Computed values

Calculations on Si on the Hf sublattice at the (011) twin boundary of monoclinic HfO₂ (most stable site, charge 0, one solute atom per 1.13 nm²) with DFT (r2SCAN) yield a minimum Si-O distance from the solute of 1.64 angstrom, a Bader charge of the Si solute of 3.32 e and a V_Voronoi of the Si solute of 6.8 Å^3.